First-principles data

Compound; Symmetry; Functional; Mean Bader charge of Ru [e]; Mean Bader charge of Al [e]
Ru2Al3; I4/mmm; r²SCAN; -2.96; 1.98